SbO2At (space group Cmcm), biaxially strained by +2% in the (001) plane | r2SCAN+D3(BJ) | largest Sb–ligand distance in the first coordination shell 2.093 Å | lattice strain Δd/d0 of the (001) planes -0.978 %
B4P3Sb (space group Amm2), -0.75% uniaxial strain along [001] | r2SCAN meta-GGA | largest Sb–ligand distance in the first coordination shell 2.186 Å | mean ε_trans 0.144 %
ordered InAs0.25Sb0.75 (space group Pmm2), biaxially strained by +1% in the (001) plane | r2SCAN meta-GGA | largest Sb–ligand distance in the first coordination shell 2.865 Å | lattice strain Δd/d0 of the (001) planes -1.165 %
Rb4Li2BiSb (space group Amm2), +1.5% uniaxial strain along [001] | HSE06 hybrid DFT | largest Sb–ligand distance in the first coordination shell 2.693 Å | mean ε_trans -0.422 %